formula	space group	system	method	remark	result
B3 beryllium sulfide	-	biaxial ε∥ = -0.75%, (111) plane	WC	-	E(ε) − E(0) 1.363 meV per atom; mean in-plane stress (negative in compression) -1.786 GPa; harmonic mean of the directional hole effective masses 0.462 m₀
Co3PtNi2	P2/m, no. 10	[010] axis strained uniaxially by +0.75%	PET-OMat-S (machine-learned potential)	-	E(ε) − E(0) 0.619 meV per atom; uniaxial normal stress (compression negative) 2.162 GPa
cubic potassium manganese chloride	-	-3% equibiaxial strain in (111), other strain components zero	r2SCAN	doubtful: two programs disagree under PBEsol	E(ε) − E(0) 12.90 meV per atom
Ba2Cu2AsSbF2	P4mm, no. 99	biaxial ε∥ = +2.4%, (001) plane	r2SCAN	doubtful	E(ε) − E(0) 5.727 meV per atom
diyttrium carbide electride	R-3m, no. 166	+1.12% [11-20]/[0001] shear strain	PET-MAD-S 1.6 (machine-learned potential)	-	E(ε) − E(0) 0.064 meV per atom; shear stress component 0.074 GPa
Ti6Al3C2N	P6_322, no. 182	biaxial ε∥ = +0.75%, (0001) plane	PET-OMat-S (machine-learned potential)	-	E(ε) − E(0) 1.511 meV per atom; mean in-plane stress (negative in compression) 2.317 GPa
NaCl-type chromium monocarbide	-	-3% equibiaxial strain in (001), other strain components zero	MACE-MPA-0 (machine-learned potential)	-	E(ε) − E(0) 45.82 meV per atom; mean in-plane stress (negative in compression) -34.09 GPa
CdI2-type silicon disulfide	-	+2.25% [0001]/[11-20] shear strain	PET-OMAD-S+D3(BJ) (machine-learned potential)	-	E(ε) − E(0) 0.636 meV per atom; shear stress component 0.440 GPa